formula	space group	system	theory	remark	result
Ca5Ga2N4	P21/c	Sc substituting for Ca (site 3 of 3), 1 in 20	HISS	doubtful: the run may have ended in a false, metastable or unconverged electronic or spin state	net spin magnetisation per cell 1 Bohr magnetons
TiGa2F8	C2/m	substitutional Pb on the Ga site, 1 in 6	r2SCAN+rVV10	-	net spin magnetisation per cell 1 Bohr magnetons; largest single-site spin moment (m_max) 0.493 Bohr magnetons
15R-silicon carbide	-	substitutional Re on the Si site (site 4 of 5), 1 in 35	DFT-PBEsol	-	net spin magnetisation per cell 1 Bohr magnetons; largest single-site spin moment (m_max) 0.461 Bohr magnetons
ordered Ga0.75Al0.25P0.375As0.625	Pm	neutral vacancy on the As sublattice (site 2 of 5), 32-atom cell	r2SCAN+D3(BJ)	doubtful	net spin magnetisation per cell 0.481 Bohr magnetons; largest single-site spin moment (m_max) 0.103 Bohr magnetons
YScIn2N4	P2/m	neutral vacancy on the In sublattice (site 1 of 2), 32-atom cell	rev-vdW-DF2	doubtful: the moment doesn't fit the electron count, so bands are partly filled on this k-mesh	net spin magnetisation per cell 2.892 Bohr magnetons; largest single-site spin moment (m_max) 0.254 Bohr magnetons
HP-clinoenstatite magnesium metasilicate	-	substitutional In on the Mg site (site 1 of 2), 1 in 12	r2SCAN-L	-	net spin magnetisation per cell 1 Bohr magnetons; largest single-site spin moment (m_max) 0.470 Bohr magnetons
Mg3GaAlN4	Cc	substitutional Co on the Al site, 1 in 4	Hartree-Fock	-	net spin magnetisation per cell 4 Bohr magnetons; largest single-site spin moment (m_max) 3.455 Bohr magnetons
Hg3SSeTe	Imm2	P substituting for S, 1 in 5	DFT-HSE06	doubtful	net spin magnetisation per cell 0.250 Bohr magnetons; largest single-site spin moment (m_max) 0.043 Bohr magnetons
PdSeO3 (palladium selenite)	-	neutral vacancy on the Pd sublattice in a sheet, 40-atom cell	DFT-PBEsol	-	net spin magnetisation per cell 0.000 Bohr magnetons; largest single-site spin moment (m_max) 0.000 Bohr magnetons
Hf2ZrSnSe8	P3m1	substitutional Al on the Sn site, 1 in 4	rVV10	doubtful: the moment doesn't fit the electron count, so bands are partly filled on this k-mesh	net spin magnetisation per cell 0.769 Bohr magnetons; largest single-site spin moment (m_max) 0.088 Bohr magnetons
CsMnTe2	P-1	neutral vacancy on the Te sublattice (3-fold site), 32-atom cell	DFT-r2SCAN	doubtful: the moment doesn't fit the electron count, so bands are partly filled on this k-mesh	net spin magnetisation per cell 1.349 Bohr magnetons; largest single-site spin moment (m_max) 4.383 Bohr magnetons
ScBi2InO6	R3	substitutional Cd on the Sc site, 25% Cd	DFT-PBEsol	-	net spin magnetisation per cell 1 Bohr magnetons; largest single-site spin moment (m_max) 0.162 Bohr magnetons
Ca2AlGeAs	P-1	Pb substituting for As, 1 in 6	r2SCAN+rVV10	-	net spin magnetisation per cell 1 Bohr magnetons; largest single-site spin moment (m_max) 0.221 Bohr magnetons
HfCl2Br2	P2/c	substitutional La on the Hf site, 1 in 6	r2SCAN+D3(BJ)	-	net spin magnetisation per cell 1 Bohr magnetons; largest single-site spin moment (m_max) 0.442 Bohr magnetons
BiTaO4 (bismuth tantalate)	P-1	substitutional Mo on the Bi site (site 2 of 2), 1 in 4	DFT-r2SCAN	-	net spin magnetisation per cell 3 Bohr magnetons; largest single-site spin moment (m_max) 2.371 Bohr magnetons
Sr4SSe3	P2/c	neutral Sr vacancy (next to 2 S and 4 Se), 32-atom cell	DD-PBE0	doubtful	net spin magnetisation per cell 0.500 Bohr magnetons; largest single-site spin moment (m_max) 0.205 Bohr magnetons